DFT results

[DFT (PBE)] GeSi₅N₈ in #6, point defect V_Si× (site 4 of 5), relative to the pure elements, supercell of 28 atoms: formation energy = 11.1 eV
[MACE-MPA-0 (machine-learned potential)] Zn₂Hg₃CdTe₆ in #156, point defect V_Hg× (site 1 of 3), relative to the pure elements, supercell of 36 atoms: formation energy = 0.9 eV